crystal, symmetry, method, remark, enthalpy of mixing ΔH_mix from the C2/m end members CoTeBr and CrTeBr [meV per atom]
triclinic CrCoTe₂Br₂, No. 2, r²SCAN+rVV10, doubtful: it includes the strain energy of another functional's geometry, 26.71